Computed values

DFT-PBEsol gives CaCo2O4 (space group Pnma) a volume of 9 Å³/atom.

DFT-r2SCAN gives gallium(III) antimonide (GaSb) a volume of 29 Å³/atom.